{"formula": "OH-covered a-SiO2 with 4.1 OH nm⁻²", "case": "reaction O-H* + O-Si(OEt)3* → (O)2Si(OEt)2* + EtOH (later ligand exchange; following O-H* + Si(OEt)4 → O-Si(OEt)3* + EtOH; the grafted Si is bonded to one O of the surface), 1.45 nm² slab cell", "xc": "r2SCAN+rVV10", "remark": "one patch of a glass that a learned potential made", "Si-O internuclear distance across the new bond in the optimized product structure [Å]": 1.64, "H-O internuclear distance across the new bond in the optimized product structure [Å]": 0.97}
{"formula": "Si(100)-(2×1), with one H on each dimer atom", "case": "etch step (*O)(*Si)(*SiH)SiH + H2O2(g) → (*O)(*Si)SiH(OH) + *SiH(OH) (H2O2 breaking the Si-Si dimer bond; O inserted in one of its back bonds), 1.18 nm² cell", "xc": "r2SCAN+rVV10", "length of the new Si-O bond in the product (shorter of two) [Å]": 1.62, "length of the new Si-O bond in the product (longer of two) [Å]": 1.67}
{"formula": "amorphous Al2O3 film surface with an areal OH density of 7.2/nm²", "case": "reaction O-H* + SiHCl3 → O-SiCl3* + H2, lateral cell area: 1.11 nm²", "xc": "r2SCAN+rVV10", "remark": "one patch of a glass that a learned potential made; other bonds change too; the slab has a lower form", "length of the Si-O bond created by the reaction, measured in the product [Å]": 1.61}
{"formula": "hydroxylated monoclinic HfO2(-111), with 2.3 terminal OH and 2.3 bridging OH per nm²", "case": "reaction O-SiMe2(NMe2)* + H2O → O-SiMe2(OH)* + HNMe2 (co-reactant's ligand exchange; following O-H* + SiMe2(NMe2)2 → O-SiMe2(NMe2)* + HNMe2; the grafted Si is bonded to one O of the surface), 1.31 nm² cell", "xc": "r2SCAN+rVV10", "Si-O internuclear distance across the new bond in the optimized product structure [Å]": 1.67, "H-O internuclear distance across the new bond in the optimized product structure [Å]": 0.97}